DFT results

HfF₄(100) with a single HfF₄ unit added, reaction Hf* + 4 F* + 3 Hhfac(g) → HfF(hfac)3(g) + 3 HF(g) at the added Hf atom (originally bonded to 6 F), surface unit cell of 1.52 nm² by r2SCAN+rVV10 (remark: this method missed its lab check on which materials etch) => overall reaction energy per removed atom 1.51 eV
cubic GaSb [F4̄3m, cubic], intrinsic stacking fault on (111), short repeat cell by HSE06 on r2SCAN geometries (remark: the same calculation in r2SCAN missed its lab check on alloys) => planar fault energy 42.1 mJ/m²
the reaction CH3OH* → CH3* + OH* on Al/Sc-terminated Al3Sc(111) by rev-vdW-DF2 => carbon-oxygen distance in the activated complex (bond being broken) 2.02 angstrom, absolute value of the transition-state imaginary frequency, frozen slab 496 cm^-1, q_ads(TS), net Bader charge -0.58 e, E_ZPE(TS) − E_ZPE(IS) -0.14 eV
YAG (Y3Al5O12) [Ia-3d], C on Y's site, with the pure elements as reservoirs by r2SCAN with HSE06 band edges (remark: not checked against measurements) => E_form (E_F at midgap) 12.08 eV, favored charge state for the Fermi level at the gap center 1 e
Ge-Si bond oxidation in an aqueous medium with H₂O₂ as the oxidizing agent (SiGe represented by a GeH(OH)₂-SiH₃ cluster), explicit solvation by 3 extra waters, 1 molar etchant, oxidation in more than one elementary step by PBE0-D3(BJ)/SMD//B3LYP-D4 (remark: this method missed its lab check; no saddle was found, so a constrained structure stands in for it) => ΔG‡ for Si-O bond formation via TS3 measured from the separated reactants at 25 °C 55.8 kJ mol⁻¹
Ruddlesden-Popper form of Ba₃Zr₂O₇, stress-free, space group Cmcm, the ideal Ruddlesden-Popper cell's axes a ≤ b, single domain at 0 K and fixed strain by PBEsol (remark: functionals give different space groups) => lowest principal static dielectric constant 25.9, median eigenvalue of the static permittivity tensor ε_s 47.9, largest principal component of the total (electronic + ionic) static dielectric tensor 56.3
gas-phase ion-pair formation e⁻ + ZnH(SiMe3) → Zn(SiMe3)⁺ + H⁻ + e⁻ by B2GP-PLYP-D3(BJ)//ωB97X-D3(BJ) (remark: not checked against measurements) => thermochemical threshold at 0 K 8.44 eV
a single Cu adatom at a B step (with a triangular microfacet), with Zn in every second site of its edge, of Cu(111) by transition-state theory on r2SCAN+rVV10 (remark: this method missed its lab check on barriers; the added element's arrangement is assumed) => edge-diffusion jump rate per path along the base of the step at 25 °C 980000 s⁻¹, edge-diffusion jump rate per path along the base of the step at 100 °C 1.9e+07 s⁻¹, edge-diffusion jump rate per path along the base of the step at 250 °C 5.5e+08 s⁻¹, edge-diffusion jump rate per path along the base of the step at 400 °C 3.6e+09 s⁻¹